TASK run on Si₂Ge≡Ge• centre near the SiO2/relaxed Si0.75Ge0.25(001) interface, z = 1.4 Å into Si0.75Ge0.25, with z = 0 at interface 1 (remark: one site in one model; the same calculation in HSE06 failed its lab check on Si and SiC) finished: effective correlation energy U (charge 0) = 0.80 eV
r2SCAN-D4//PBE0-D3(BJ) run on gas-phase reaction SnH3(NEt2) → SnH3(NHEt) + C2H4 (remark: not checked against measurements) finished: activation enthalpy at 298 K (one step) = 244.0 kJ/mol
PBEsol run on clean 2×1-reconstructed Si(001) surface, band of the bend of SiH bonded to three Si (2 modes per cell) at the reacting site after the step Ge2H6(g) → Ge2H5* + H* (at neighbouring atoms of two dimers in one row (bare Si and bare Si)), 2.4 nm² surface cell (remark: not checked against measurements; the product may have lower forms) finished: infrared intensity (per cell, field normal to the surface) = 0.6 km/mol
LDA run on anatase-phase TiO2 with 1 Ti replaced by Al and 1 O replaced by Cl in a cell of 16 formula units, lowest-energy config. found, stress σ = 0, s.g. P1, ideal anatase axes a ≤ b (remark: not checked against measurements) finished: lattice constant a = 3.728 Å, lattice constant b = 3.787 Å, lattice constant c = 9.454 Å, volume per formula unit = 33.37 Å³, largest deviation of a cell angle from 90° = 0.2 degrees
RPBE//rev-vdW-DF2 run on CH3NC* dissociation into CH3N* and C* on the Al-terminated RuAl(100) surface finished: activation barrier from the adsorbed reactant = 1.31 eV
DD-r2SCAN run on α-Al2O3 in R-3c, interstitial H, net spin 1 μB at charge 0 and 0 μB at charge -1 (remark: one charge is never the lowest (negative U); such barriers missed their lab check, and real ones can be far lower) finished: classical capture barrier from the configuration-coordinate curves (electron capture at charge 0) = 0.28 eV, Marcus capture barrier (electron capture at charge 0) = 0.19 eV, classical capture barrier from the configuration-coordinate curves (hole capture at charge -1) = 1.44 eV, Marcus capture barrier (hole capture at charge -1) = 1.08 eV
CCSD(T)//ωB97X-D3(BJ) run on gas-phase dissociative ionization e⁻ + GaMe → Ga⁺ + CH3 + 2 e⁻ (remark: not checked against measurements) finished: thermochemical threshold energy at 0 K = 8.64 eV
r2SCAN on r2SCAN+rVV10 geometries run on bare Ru(0001), Al atom (bonded to 2 C, and to 3 Ru of the surface) of intact adsorbed AlHMe2, coverage 0.99 per nm² (remark: at best metastable, as a reacted form is lower) finished: Bader charge of Al (ground state) = 2.20 e, Bader charge of Al (with the core hole, counting its charge) = 1.60 e, adsorbate's gain of Bader electrons with the core hole (which overstates the charge transfer) = 1.33
PBE0-D3(BJ) on r2SCAN+rVV10 geometries run on borophosphosilicate glass with three B and two P to 14 Si (modelled as Si28B6P4O75), one NH3 molecule, at one cell's lowest site, centred 2.18 Å from the nearest atom of the undisturbed glass, closest contact N to B 1.67 Å (remark: not checked against measurements; the glass is a bond-switching model) finished: solution energy (from the free gas, negative if bound) = -1.00 eV
PBE0-D3(BJ)//ωB97X-D3(BJ) run on gaseous GeCl2(NH2)2, name: diaminodichlorogermane (remark: not checked against measurements) finished: vertical ionization energy = 10.10 eV, adiabatic ionization energy = 9.25 eV, adiabatic electron affinity = 0.96 eV, anion vertical detachment energy = 2.75 eV
ωB97M(2)//PBE0-D3(BJ) run on gas-phase reaction ZnMe(OtBu) → ZnMe(OH) + Me2C=CH2 (remark: not checked against measurements) finished: reaction enthalpy at 298 K = 61.0 kJ/mol
rev-vdW-DF2 run on reaction SiI3CH2CHCH2(a) → SiI2CH2CHCH2(a) + I(a) on RhSi(011) in the MnP structure with Si termination (axes b < a < c) (remark: this method missed its lab check) finished: activation barrier from the adsorbed reactant = 0.81 eV, energy of the transition state relative to the gas-phase reactant = -0.68 eV
PBEsol run on wurtzite AlN with Zn on 16.7% of the cation sites and Hf on 16.7% of the cation sites, (0001) film at -3% biaxial strain, one quasi-random Al32Zn8Hf8N48 cell (remark: the same calculation in r2SCAN+rVV10 missed its lab check) finished: electromechanical coupling kt² = 5.8 %
r2SCAN with semicore states run on amorphous InGaZnO_x (In/Ga/Zn molar ratio 1/4/1), Ga atom (bonded to 4 O at 1.82 to 1.90 Å) (the highest in coupling of 3 such), sample 1, generated by quenching, no defect introduced (remark: such values missed their lab check; a learned potential made the glass) finished: quadrupole coupling C_Q of ⁷¹Ga = 14.4 MHz
ωB97X-D3(BJ) run on gaseous Ni(CO)3(py), name: tricarbonyl(pyridine)nickel finished: zero-point energy = 3.138 eV
rev-vdW-DF2 run on adsorbed TMA on the clean IrO2 (110) facet, coverage 0.83 per nm², reacted: split into AlCH3 (on Ir and O), CH3 (on O) and CH3 (on Ir), 2 Al-C bonds opened (remark: the same calculation in r2SCAN+rVV10 missed its lab check; the thin slab distorts; counts from the monomer, though the vapour can be largely dimers; other products may be lower) finished: reactive adsorption energy from the gas (negative if exothermic) = -5.03 eV
r²SCAN run on indium-doped zinc blende GaN, 41.7 at.% on the cation sublattice, fully relaxed, single Ga28In20N48 SQS (remark: not checked against measurements) finished: lattice constant a = 4.704 Å
ωB97M-V//ωB97X-D3(BJ) run on gas-phase dissociative ionization e⁻ + MoCp(CO)2 → MoCp(CO) + CO⁺ + 2 e⁻ (remark: not checked against measurements; a ground state's spin is unsure) finished: thermochemical threshold energy at 0 K = 16.16 eV
RPBE on r2SCAN+rVV10 geometries run on short-circuited capacitor of tetragonal P4mm BaTiO3(001) with Ni-terminated NiAl(001) electrodes, 16 cation planes thick, ending in TiO2 below and BaO above, CsCl-type NiAl strained to fit the film, abrupt single-domain model, polarized toward the top interface, reached by spontaneous reversal from the opposite polarity (remark: the same calculation in HSE06 missed its lab check; a band edge is near the Fermi level in r2SCAN+rVV10, so carriers may spill into the film) finished: electron barrier (interface that the polarization points away from) = 0.23 eV, electron barrier (interface that the polarization points toward) = 0.17 eV, hole barrier (interface that the polarization points away from) = 1.68 eV, hole barrier (interface that the polarization points toward) = 1.73 eV
r2SCAN+rVV10//rev-vdW-DF2 run on adlayer of NH2 on the Al-terminated (110) surface of Al3Ti, supercell area of 1.4 nm² (remark: not checked against measurements; the surface itself rearranges; at best metastable in rev-vdW-DF2; may be far too high, as forms that rebuild the surface were set aside) finished: mean formation energy per adsorbate (14.3 per nm², against NH3(g) and H2(g)) = -0.51 eV
ωB97X-D3(BJ) run on gaseous InMe(NEtMe)⁺, singlet, cation of: (ethylmethylamido)(methyl)indium finished: In-C distance (center to ligand) = 2.071 Å, In-N distance = 1.934 Å, C-In-N angle = 178 degrees
HSE06 run on fluorine incorporated in place of oxygen in an amorphous InGaZnO4 network quenched at 270 kelvin per picosecond, fourfold O site in the pristine host with Ga at 1.89 Å and Zn at 2.04, 2.04 and 2.10 Å, E_F = E_C, ½F2 and ½O2 as references (remark: a learned potential made the glass; not checked against measurements; one site in one model; may include the glass's own relaxation) finished: formation energy (charge +1) = -1.15 eV
HSE06 on r2SCAN geometries (VASP) run on InSb in F-43m, Sb vacancy at the intrinsic stacking fault on (111), charge +1, relative to its site in the bulk on the polar fault's lower-energy side (remark: not checked against measurements; the reference site may not be converged; uncertain by about 0.005 eV from the potential step across the fault) finished: site energy (0.5 Å from the fault's middle towards the anion face, in hexagonal stacking) = -0.051 eV, site energy (3.3 Å from the fault's middle towards the cation face, in hexagonal stacking) = -0.016 eV
HSE06 run on Al7 N8 Sc1 in Cm, monoclinic, point defect Zn_Sc, alloy with an ordered atomic arrangement (remark: not checked against measurements) finished: zero phonon line (electron capture at charge 0) = 4.27 eV, relaxation energy (electron capture at charge 0) = 0.68 eV, mean phonon energy (electron capture at charge 0) = 72 meV, lower bound on the Huang Rhys factor (electron capture at charge 0) = 9.4, classical barrier to nonradiative capture (electron capture at charge 0) = 4.77 eV, emission peak if radiative (electron capture at charge 0) = 3.59 eV